Computed values

Task: estimate the HSE06 result for a neutral Ni vacancy (next to 2 Al and 10 Ni) in Ni8Al [I4/mmm] (27-atom cell).
Answer: net spin magnetization integrated over the cell 16.58 μ_B and largest on-site spin moment 0.960 μ_B

Q: What does r2SCAN give for a neutral missing Te atom (v_Te) (site 1 of 7) in WMo3STe7 [Cm] (24-atom simulation cell)?
A: The calculated max. energy gap near EF is 0.254 eV and the calculated energy gap between occupied and unoccupied states is 0.254 eV.